DFT-PBEsol predicts that PtCa₂O₄ (Pbam) has a ΔHf of -2.1 eV per atom. DFT-r2SCAN predicts that PtCo₅Fe₃ (Imm2) has a density of states within about 0.4 eV of the Fermi energy of 0.804 states/eV per atom, a near-EF spin polarization of -67.89 % and a highest spin moment of any atom of 2.947 μ_B. DFT-HSE06 predicts that Ta7WC4 (Pm) has a density of states within about 0.4 eV of the Fermi energy of 0.261 states/eV per atom. DFT-PBEsol predicts that a film with its surfaces parallel to the (101) planes of Zr₂Ge (about 10 Å thick, with Si for the outermost Ge) has a mean nearest-neighbour (NN) spacing of 2.749 Å, a vertical distance between the top and bottom atoms of 8.771 Å and a substituent–host NN distance in the slab of 2.654 Å. DFT-PBEsol predicts that magnesium at the indium position (Mg_In) in InPd₃Hf₂ (P3̄m1) (1 in 6) has a substitution energy of 0.0 eV. OFR2 gives D019 Ir₃W a density of states within about 0.4 eV of the Fermi energy of 0.568 states/eV per atom. WC gives the (11-20) surface of TaVCrC2 (R3m) (8.9 Å film) a work function Φ of 3.7 eV. PET-OMat-S (machine-learned potential) gives NiCu₃Zn₂Se₈ (Imm2) a polycrystalline shear modulus in the Voigt-Reuss-Hill approximation of 20.12 GPa, a VRH-averaged elastic modulus E of 55.43 GPa, a frequency of the highest optical mode at Γ in the computed cell of 239.6 cm-1, an E_mix (ref. Zn₅NiSe₈ and Cu₅NiSe₈, both F4̄3m) of 8.485 meV/atom, a Voigt-Reuss-Hill Poisson ratio ν_VRH of 0.378 and a polycrystalline P-wave velocity of 4.122 km/s. DFT-HSE06 predicts that Rh substituting for Si in ilmenite-type ZnSiO3 (R-3) (1 in 8) (remark: doubtful: it includes the strain energy of another functional's geometry) has a substitution energy of 6.7 eV. HSEsol predicts that a two-dimensional crystal of Po₂Bi₂S (R3̄m) (1 layer) has a calculated lowest direct bandgap of 1.218 eV. DFT-HSE06 gives sodium at the lithium position (Na_Li) in NbSr₃LiO₆ (R3̄c) (1 in 4) (remark: doubtful: it includes the strain energy of another functional's geometry) a substitution energy of 0.5 eV. DFT (LDA) gives boron at the nitrogen position (B_N) in Co₂CaSi₂N (I4/mmm) (1 in 5) a density of states within about 0.4 eV of the Fermi energy of 0.439 states/eV per atom. DFT-r2SCAN gives the (101̄0) face of Nb₂TiC (P6₃/mmc) (8.0 Å film) a mean nearest-neighbour (NN) spacing of 2.281 Å, a z_max − z_min of the slab's atomic positions of 6.616 Å and a minimum atomic pair distance r_min of 2.111 Å. DFT-r2SCAN predicts that Rh₃Si (I4/mcm) has a ΔHf of -0.5 eV per atom. DFT (LDA) predicts that a neutral aluminum-on-rhodium antisite defect (Al_Rh) (site 1 of 2) in Al₁₆Rh₇Ti₆ (Fm3̄m) (29-atom cell) has a density of states within about 0.4 eV of the Fermi energy of 0.416 states/eV per atom. rev-vdW-DF2 gives the (110) face of GaInLa₂ (Fm3̄m) (16.2 Å film) a work function Φ of 3.2 eV. DFT-r2SCAN gives the (112̄0) face of Al₂In₂AsSb₃ (P3m1) (11.0 Å film) an ionisation energy of 5.1 eV. r²SCAN+D3(BJ) predicts that a neutral selenium-on-sulfur antisite defect (Se_S) in Ga₄Se₃S (C2/m) (32-atom cell) has a mean outward relaxation of the nearest neighbours around the defect of 0.037 Å and a maximum change in position of a host atom of 0.052 Å. TM predicts that Ag substituting for Zn in RbNaZnS2 (C2/c) (1 in 6) has a total spin magnetic moment of the cell of 1.003 μ_B and a highest spin moment of any atom of 0.200 μ_B. DFT-PBEsol gives rhenium at the gallium position (Re_Ga) in chalcopyrite copper thiogallate (1 in 8) (remark: doubtful: two programs disagree under PBEsol) a substitution energy of 3.1 eV. DFT-r2SCAN gives a neutral oxygen monovacancy (V_O) in rhombohedral perovskite lanthanum cobaltate (40-atom cell) a calculated energy of the lowest unoccupied state relative to the highest occupied state of 0.000 eV. AM05 predicts that a neutral rhodium monovacancy (V_Rh) in RhMg₂Ca (Pnma) (32-atom cell, from the pure elements) (remark: doubtful: it includes the strain energy of another functional's geometry) has a formation energy E_f of 1.4 eV. DFT-r2SCAN gives the (112̄0) face of Mn₆CN₂ (P3̄1m) (4.7 Å film) (remark: doubtful) a work function Φ of 3.5 eV. HISS+SOC predicts that the (100) face of Ru₂CaC₂ (I4/mmm) (7.5 Å film) has a work function Φ of 4.5 eV.